DFT-PBE predicts that monoclinic GaAl2N3 (space group Pm) (uniaxial strain ∥ [010]: +0.5%) has a hole mass (harmonic mean over directions) of 0.611 m_e, an energy relative to the unstrained cell of 0.237 meV/atom and a uniaxial stress, positive in tension of 1.462 GPa. DFT-PBE gives Cd4SiS6 (space group Cc) (+5.4% shear strain between [010] and [100]) a hole mass (harmonic mean over directions) of 0.823 m_e. DFT-PBEsol predicts that cubic La2ZnHfO6 (space group Fm-3m) (remark: doubtful) has a hole mass (harmonic mean over directions) of 0.745 m_e. DFT-PBEsol gives monoclinic GeSn2N4 (space group P2_1/m) (uniaxial strain ∥ [001]: +1.5%) (remark: doubtful) a hole mass (harmonic mean over directions) of 3.902 m_e. rev-vdW-DF2 predicts that monoclinic silicon(IV) oxide (space group Cc) (remark: doubtful) has a hole mass (harmonic mean over directions) of 2.532 m_e. DFT-PBE gives HfZr3O8 (space group P-4m2) (+0.75% biaxial strain in the (001) plane) (remark: doubtful) a hole mass (harmonic mean over directions) of 1.474 m_e. DFT-PBE predicts that orthorhombic Ga3P2As (space group Imm2) ([001] axis strained by +2.4%, remaining dimensions unchanged) has a hole mass (harmonic mean over directions) of 0.128 m_e, an energy relative to the unstrained cell of 4.153 meV/atom and a uniaxial stress, positive in tension of 2.706 GPa. DFT-PBEsol predicts that rhombohedral ordered Ge0.25Si0.75 (space group R3m) has a hole mass (harmonic mean over directions) of 0.197 m_e. DFT (LDA) gives monoclinic ScGaO3 (space group C2/m) (remark: doubtful) a hole mass (harmonic mean over directions) of 1.352 m_e. DFT-PBEsol predicts that tetragonal RbAgS (space group P4/nmm) (remark: doubtful) has a hole mass (harmonic mean over directions) of 0.848 m_e. DFT-PBEsol predicts that rhombohedral In3Al4P3As4 (space group R3m) ((0001) biaxial strain, ε = -0.8%) has a hole mass (harmonic mean over directions) of 0.233 m_e, an energy relative to the unstrained cell of 1.450 meV/atom and a mean in-plane stress, positive in tension of -1.204 GPa. DFT-PBEsol gives orthorhombic NaPF4 (space group Cmcm) (at the lattice parameters of NaBF4) a hole mass (harmonic mean over directions) of 2.992 m_e. rev-vdW-DF2 gives MnZrO2Br2 (space group Pmm2) (remark: doubtful) a hole mass (harmonic mean over directions) of 1.673 m_e. DFT-PBE predicts that monoclinic ordered In0.25Ga0.75N (space group Cm) (+1% (100) biaxial strain, out-of-plane dimension fixed) has a hole mass (harmonic mean over directions) of 0.277 m_e, an energy relative to the unstrained cell of 2.834 meV/atom and a mean in-plane stress, positive in tension of 3.602 GPa. DFT (LDA) gives monoclinic ordered Mg0.375Zn0.625O (space group Pm) (uniaxial strain ∥ [001]: +2%) a hole mass (harmonic mean over directions) of 0.712 m_e, an energy relative to the unstrained cell of 1.636 meV/atom and a uniaxial stress, positive in tension of 2.407 GPa. mBJ gives tetragonal Pb2TiSnO6 (space group P4/mmm) (remark: doubtful) a hole mass (harmonic mean over directions) of 0.609 m_e.